Q: What does HSE give for Cd1 Lu1 Zn1 Zr1 [#139]?
A: The density of states within about 0.2 eV of the Fermi level is 0.620 states/eV per atom.

Task: estimate the PET-OMAD-S (machine-learned potential) result for Ag1 Au1 Mg1 Y1 [#216] (remark: without LO-TO splitting).
Answer: highest zone-center phonon 214 cm⁻¹